Calculated properties

HSE06 hybrid DFT gives the neutral tellurium vacancy (site 2 of 4) in a sheet of Sb₆SeTe₈ (30-atom supercell, referenced to the pure elements) (remark: doubtful: it includes the strain energy of another functional's geometry) a defect formation enthalpy ΔHf of 1.13 eV. HSE06 hybrid DFT gives Al₂As₃B (010) (space group Imm2) (film thickness 11.4 Å) an avg. NN distance rNN of 2.223 Å, an extent of the slab's atomic coordinates along the surface normal of 9.595 Å and a minimum distance between any two atoms of 2.101 Å.